Calculations on the (010) surface plane of HCdOF (space group Pmn2_1, #31) (t_film = 11.0 Å) with HSE12s yield a calculated smallest direct gap of 4.285 eV.
Calculations on the (110) surface plane of YSc2In2N5 (space group I4/mmm, #139) (t_film = 7.0 Å) with DFT-HSE06 yield a calculated smallest direct gap of 1.278 eV.
With r2SCAN+D3(BJ), we obtain for a sheet of HfPt2S2Se4 (space group C2/m) (2 layers) (remark: doubtful: the cells may differ in a second way, such as a distortion that only some of them made, so their differences needn't come from the stated change) a calculated smallest direct gap of 1.346 eV.
With HISS, we obtain for the (001) surface plane of CaScCuSe3 (space group P2_1/m, #11) (t_film = 16.9 Å) a calculated smallest direct gap of 1.712 eV.
With WC, we obtain for GaAl2BN4 (space group I-4, #82) a calculated smallest direct gap of 3.056 eV.
With r2SCAN+D3(BJ)-ATM, we obtain for the (010) surface of MgHg2SSe2 (space group Cmc21) (7.3 Å film) a calculated smallest direct gap of 1.566 eV.
Calculations on the (010) surface plane of SnO (space group P2_12_12_1, #19) (t_film = 10.9 Å) with sX-LDA yield a calculated smallest direct gap of 1.631 eV. In the lab, bulk SnO (P4/nmm) shows a smallest direct gap of 2.27 eV.
With DFT-HSE06, we obtain for the (110) surface plane of Mg2CdN2 (space group I4/mmm, #139) (t_film = 8.8 Å) a calculated smallest direct gap of 1.430 eV.